crystal  case  theory  remark  result
amorphous multicomponent oxide with In, Ga and Zn cations in a mole ratio of 2:1:2  O atom (neighbours Zn at 2.03 Å (which has 4 O), In at 2.09 Å (5 O), In at 2.12 Å (5 O), In at 2.34 Å (6 O); 2.43 Å from the defect) at an O vacancy (charge +2; the missing O was bonded to 2 In and 2 Zn; nearest metals In at 2.4 Å, Zn at 2.7 Å, In at 2.8 Å, Zn at 3.2 Å and In at 3.6 Å), 1 eV line broadening, absolute energy scale set by the measured peak of ZnO  LAK with a full core hole on r²SCAN geometries  not checked against measurements; a learned potential made the glass; includes a lasting rearrangement of the glass  peak cross-section of the O K-edge absorption (1st of 2 peaks) 1.02 Mb; peak cross-section of the O K-edge absorption (2nd of 2 peaks) 0.76 Mb
amorphous multicomponent oxide with In, Ga and Zn cations in a mole ratio of 3:1:2  O atom (of a hydroxyl; neighbours In at 2.20 Å (which has 6 O), In at 2.23 Å (6 O), In at 2.27 Å (5 O); H at 0.999 Å; 1.0 Å from the defect) at interstitial H (charge +1; as a hydroxyl; nearest metals In at 2.6 Å, In at 2.6 Å, In at 2.7 Å, Ga at 2.8 Å and Ga at 2.9 Å), 1 eV line broadening, absolute energy scale set by the measured peak of ZnO  LAK with a full core hole on r²SCAN geometries  not checked against measurements; a learned potential made the glass  peak cross-section of the O K-edge absorption (1st of 2 peaks) 0.66 Mb; peak cross-section of the O K-edge absorption (2nd of 2 peaks) 1.53 Mb
InGaZnO₄ (amorphous)  O atom (neighbours Zn at 1.89 Å (which has 4 O), In at 2.22 Å (6 O), In at 2.23 Å (6 O), In at 2.27 Å (6 O)), no defects, quench #8, broadening = 1 eV, energy calibrated to expt. ZnO peak  r²SCAN with a full core hole  not checked against measurements; a learned potential made the glass  peak cross-section of the O K-edge absorption (1st of 4 peaks) 1.38 Mb; peak cross-section of the O K-edge absorption (2nd of 4 peaks) 0.91 Mb; peak cross-section of the O K-edge absorption (3rd of 4 peaks) 0.51 Mb; peak cross-section of the O K-edge absorption (4th of 4 peaks) 0.32 Mb
amorphous In-Ga oxide (In:Ga = 3:1)  O atom (neighbours Ga at 1.90 Å (which has 4 O), In at 2.11 Å (5 O), In at 2.25 Å (6 O), In at 2.33 Å (6 O)), defect-free, quenched sample 3, 1 eV broadening, energy scale calibrated to ZnO's measured peak  LAK with a full core hole on r²SCAN geometries  not checked against measurements; a learned potential made the glass  peak cross-section of the O K-edge absorption (the only peak) 1.39 Mb